gaseous SiMe2(NiPr2) (name: (diisopropylamido)dimethylsilicon) was studied in binary-encounter-Bethe (BEB) theory on G0W0 levels//ωB97X-D3(BJ) (remark: not checked against measurements), where its 50 eV total electron ionisation (EI) cross-section equals 29.3 Å², its 70 eV total electron ionisation (EI) cross-section equals 30.6 Å², its 100 eV total electron ionisation (EI) cross-section equals 29.4 Å², its 200 eV total electron ionisation (EI) cross-section equals 22.9 Å², its 500 eV total electron ionisation (EI) cross-section equals 13.2 Å² and its 1000 eV total electron ionisation (EI) cross-section equals 7.95 Å².